Computed values

compound  symmetry  functional  result
CaRu2O6  Pnma  DFT-r2SCAN  largest spin moment within a sphere 1.26 μB; best other order less best altermagnet -22 meV per magnetic atom
Ba2SrOsO6  I4/m  DFT-r2SCAN  largest spin moment within a sphere 0.85 μB
SrTi2Sb2O  P4/mmm  DFT-r2SCAN  largest spin moment within a sphere 0.47 μB
K2CrOF5  Cmcm  r2SCAN+U  largest spin moment within a sphere 0.90 μB
ScCoGa  P6_3/mmc  DFT-r2SCAN  largest spin moment within a sphere 1.37 μB
ZrNbZn4  F-43m  DFT-r2SCAN  largest spin moment within a sphere 0.88 μB
Cr3C2  Pnma  DFT-r2SCAN  largest spin moment within a sphere 1.64 μB
Na3La2NpSe6  C2/m  r2SCAN+rVV10  largest spin moment within a sphere 3.71 μB